crystal  case  method  remark  core-level Cl 2p3/2 binding-energy shift (relative to Cl bonded to Cl in gaseous Cl2) [eV]  final-state (screening) part of the Cl 2p3/2 shift (relative to Cl bonded to Cl in gaseous Cl2) [eV]
InGaZnO4 (amorphous, bare surface)  Cl atom (bonded to O and Zn of the surface) of reacted Cl2 (split into Cl (on Zn) and Cl (on O and Zn)), areal coverage of 0.86 per square nanometer  r²SCAN ΔSCF on r²SCAN+rVV10 geometries  not checked against measurements; one small patch, and a learned potential made the glass; other products may be lower; less sure, as electrons probably drifted into a level that the hole pulls down  -0.96  -2.49